beta-Si3N4 (P63/m), interstitial H next to interstitial O, net spin 0 μB at charge +1 and 1 μB at charge 0 | DD-r2SCAN (remark: one charge is never the lowest (negative U); from an extrapolated curve; such barriers missed their lab check, and real ones can be far lower) | height of the crossing point above the initial-state minimum in the configuration coordinate diagram, electron capture at q = +1 0.17 eV | electron capture barrier from Marcus theory (initial charge state +1) 0.21 eV | non-radiative hole-capture barrier by Marcus theory, starting from charge state 0 0.28 eV
InGaZnO4 in the amorphous state, In atom (bonded to 6 O; 3.89 Å from the defect) at an O vacancy holding one H (charge +1; as H on metal; the missing O was bonded to 2 In and 2 Zn; nearest metals Zn at 1.9 Å, In at 2.0 Å, In at 2.4 Å, Zn at 2.5 Å and Zn at 3.8 Å) | LAK on r2SCAN geometries (remark: such values missed their lab check, which had only other elements; a learned potential made the glass) | nuclear quadrupole interaction constant C_Q(¹¹⁵In) 279 MHz
gaseous NHMe, name: methylaminyl radical | ωB97M-V//ωB97X-D3(BJ) (remark: not checked against measurements; spin-contaminated) | vertical ionisation energy (VIE) 10.42 eV
wurtzite AlN alloyed with Y at 8.33% of the cation sites, stress-free, one quasi-random Al44Y4N48 cell, single domain | DFT-PBEsol (remark: not checked against measurements) | elastic constant C11 334 GPa | elastic constant C12 138 GPa | elastic constant C13 115 GPa | elastic constant C33 301 GPa | elastic constant C44 100 GPa
gaseous Zn(vinyl)2, name: divinylzinc | ωB97M-V//ωB97X-D3(BJ) (remark: the ion is at best metastable) | Zn 4s character of the excess-electron orbital in the relaxed anion 35 % | C 2p character of the excess-electron orbital in the relaxed anion 12 % | C 2s character of the excess-electron orbital in the relaxed anion 9 % | residual weight of the relaxed anion's extra-electron orbital after projecting out the occupied free-atom shells 42 % | √⟨r²⟩ of the excess-electron orbital at the anion's equilibrium structure 2.5 angstrom
wurtzite gallium(III) nitride (P63mc), defect pair of the F interstitial and a F-for-N substitution, charge +1, atom: F with 2 Ga at 1.85 to 1.91 Å and 1 F at 2.13 Å, part of the defect | DFT (r2SCAN) | QTAIM atomic charge of F in the ground state -0.80 e
hydroxylated monoclinic ZrO2(-111), with 4.5 bridging OH per nm², reaction O-H* + MoO2Cl2 → O-MoO2Cl* + HCl, 1.33 nm² cell, gas at 10 Pa | transition-state theory on optB88-vdW//r2SCAN+rVV10 (remark: r2SCAN+rVV10 missed its lab check on sticking probabilities; a higher saddle may lie on the way; includes a rearrangement of the surface; the saddle covers only part of the step) | log10(net TOF / s⁻¹) at 150 °C, without competing reactions 4.3 | log10(net TOF / s⁻¹) at 250 °C, without competing reactions 4.2 | log10(net TOF / s⁻¹) at 350 °C, without competing reactions 4.2 | log10(net TOF / s⁻¹) at 450 °C, without competing reactions 4.1
pristine Ir(111), N atom (bonded to 2 H, and to 2 Ir of the surface) of intact adsorbed NH2, coverage 0.98 per nm² | RPBE ΔSCF on r2SCAN+rVV10 geometries (remark: not checked against measurements) | XPS chemical shift of N 1s vs. N bonded to 3 H in NH3(g) (adsorbate-free surface work function added) -1.67 eV
gaseous GaCl(NH2)2⁺, doublet, cation of: diamidochlorogallium | ωB97X-D3(BJ) | d(Ga–Cl) 2.070 angstrom | shortest Ga–N bond length (central atom to ligand) 1.766 angstrom | longest Ga(center)–N(ligand) distance 2.013 angstrom | min ∠Cl-Ga-N 107 degrees | largest chlorine–gallium–nitrogen bond angle 143 degrees | N–Ga–N valence angle 110 degrees
reaction Ti(CH3CH(CH3)O)(CH3C(CH3)O)* → Ti(CH3CH(CH3)O)* + CH3C(CH3)O* on Si-terminated C54-TiSi2(111) | rev-vdW-DF2 (remark: the barrier may be too low, as DFT didn't follow the whole path) | breaking Ti-O bond distance at the TS 2.54 angstrom | magnitude of the TS imaginary frequency with the slab atoms held fixed 61 cm⁻¹ | Bader charge on the adsorbate in the transition state (net) 0.76 e | zero-point energy contribution to the forward activation barrier -0.03 eV
Nb (Im-3m), Sn on Nb's site | DFT-PBEsol (remark: this method missed its lab check) | relaxation volume ΔV_rel 2.8 Å3
a-SiO2 with a surface OH coverage of 4.1 per nm², reaction O-H* + WCl5 → O-WCl4* + HCl, 1.45 nm² cell | HSE06-D3(BJ)//r2SCAN+rVV10 with a ωB97M-V cluster correction (remark: not checked against measurements; one patch of a glass that a learned potential made; the slab has a lower form) | reaction energy to the adsorbed products, relative to the separated reactants -0.70 eV | reaction energy from the separated reactants to the separated products -0.82 eV | reaction energy for desorption of the gaseous product -0.12 eV
clean Si(001)-2×1, reaction SnH4(g) → SnH3* + H* (dissociative adsorption; SnH3 goes to the Ge atom and H to the Si atom) at the two atoms of one dimer (bare Si and bare Ge), 2.36 nm² cell | r2SCAN+rVV10 | ΔZPE‡ (transition state minus adsorbed state) -0.01 eV | ZPE contribution to the saddle-point energy relative to the separated reactants 0.04 eV | ZPE correction to the adsorption energy of the unreacted adsorbed state 0.05 eV | ZPE correction to the reaction energy, separated reactants → product 0.07 eV
CH3CH(CH3)O* dissociation to CH3C(CH3)O* + H* at the (110) surface of tungsten | harmonic transition-state theory on RPBE//rev-vdW-DF2 | log₁₀ of the forward rate constant kf (s⁻¹) at 200 °C 3.9 | log₁₀ of the forward rate constant kf (s⁻¹) at 300 °C 5.5 | log₁₀ of the forward rate constant kf (s⁻¹) at 400 °C 6.6 | log₁₀(k_−1/s⁻¹), reverse step, per site with θ = 1 for each reacting adsorbate, T = 300 °C 4.8
isolated Zn⁰–La⁰ atom pair, lowest electronic state found, relative to the separate atoms | scalar-relativistic LDA (remark: not checked against measurements) | interatomic potential at 1.3 Å 47.08 eV | interatomic potential at 1.4 Å 31.51 eV | interatomic potential at 1.5 Å 21.10 eV | interatomic potential at 1.6 Å 14.13 eV | interatomic potential at 1.8 Å 6.294 eV | interatomic potential at 2 Å 2.400 eV
dissociation of adsorbed cyclo[C(CH(CH3)2)CH2CH2C(CH3)CHCH] into cyclo[C(CH(CH3)2)CHCH2C(CH3)CHCH]* and H* on Ru(10-15) | RPBE//rev-vdW-DF2 | ETS − EIS, with the adsorbed reactant as initial state 0.33 eV | saddle-point energy with respect to the gaseous reactant -0.76 eV
bare Cu(111), tricarbonyl(2,3-dimethylbutadiene)ruthenium adsorbed on a full inhibitor layer of butylphosphonic acid (bound by BuPO3H2 → PC4H10O3* + ½ H2; 5.4 per nm²), less one molecule per cell,, 1.48 nm² cell | rev-vdW-DF2//r2SCAN+rVV10 (remark: not checked against measurements; the reference layer relaxed to a lower form) | molecular adsorption energy, E(surface + molecule) − E(surface) − E(molecule) -0.37 eV
SiCl2N(CH3)2(ads) → SiClN(CH3)2(ads) + Cl(ads) on TiSi(210) (Si termination, b < c < a setting) | rev-vdW-DF2 | breaking Si-Cl bond distance at the TS 2.65 angstrom | magnitude of the TS imaginary frequency with the slab atoms held fixed 100 cm⁻¹ | Bader charge on the adsorbate in the transition state (net) -0.79 e | zero-point energy contribution to the forward activation barrier -0.01 eV
Sr-site-substituted SrTiO3 in the perovskite structure (3 Ba per 4 f.u.), lowest arrangement found, (001) film clamped to the lattice of SrMoO3, space group Pm, pseudocubic axes a ≤ b, single domain at 0 K and fixed strain | DFT-PBEsol (remark: the same calculation in r2SCAN+rVV10 missed its lab check; functionals disagree over twofold along one direction; for one orientation of the dopants; the cell is polar, so this may be a frozen ferroelectric's response; omits the quantum motion that keeps real SrTiO3 non-polar) | smallest principal static dielectric constant εs,min 43.3 | middle eigenvalue of the static dielectric tensor 95.3 | largest eigenvalue of the static dielectric tensor 131
amorphous indium gallium zinc oxide with an atomic ratio of In:Ga:Zn = 1:3:6, O atom (neighbours Ga at 1.90 Å (which has 3 O), Ga at 1.90 Å (4 O), Zn at 2.01 Å (4 O); 2.37 Å from the defect) at an O vacancy (charge 0; the missing O was bonded to 1 Ga and 3 Zn; nearest metals Zn at 2.1 Å, Zn at 2.1 Å, Zn at 2.5 Å, Ga at 2.6 Å and Ga at 3.1 Å) | DFT (r2SCAN) (remark: such values missed their lab check; a learned potential made the glass) | ¹⁷O quadrupole coupling constant (C_Q) 5.12 MHz | quadrupolar asymmetry 0.46
gas-phase dissociation AlH3(SMe2)⁺ → AlH2(SMe2)⁺ + H | ωB97M-V//ωB97X-D3(BJ) (remark: not checked against measurements) | 0 K dissociation energy 0.29 eV
Cl_Si at the Σ11 (113)[1-10] symmetric tilt grain boundary in CaF2-type NiSi2, one solute atom per 0.72 nm² | DFT (r2SCAN) (remark: not checked against measurements) | Rice-Wang embrittlement energy per solute atom, signed negative for embrittlers and positive for cohesion enhancers, solute at its lowest-energy site on either fracture surface -2.02 eV | Δ(2γ_int), solute at its most stable site on either fracture surface -0.45 J/m2 | surface binding energy of the solute with respect to a substitutional site in bulk NiSi2, most stable site on either fracture surface, negative for binding -3.94 eV
the reaction CH2OH* → HCHO* + H* on Co/Si-terminated CoSi(100) | r2SCAN+rVV10//rev-vdW-DF2 (remark: the same calculation in rev-vdW-DF2 missed its lab check; the slab's lower magnetic state isn't used) | ETS − EIS, with the adsorbed reactant as initial state 0.73 eV
amorphous HfO2 with 5.0 HF nm⁻² adsorbed on the clean surface, removal of one surface atom as H2O(g), 1.20 nm² cell | rev-vdW-DF2//r2SCAN+rVV10 (remark: not checked against measurements; a rebuilt layer, which a real surface needn't reach; an upper bound; one patch of a glass that a learned potential made) | lowest-energy removal cost among the sites examined, any ligands taken off the surface 1.46 eV